First-principles data

According to rSCAN, ε-TiH2 [I4/mmm] (remark: doubtful: it includes the strain energy of another functional's geometry) has an energy relative to the fluorite phase of -3.99 meV/atom.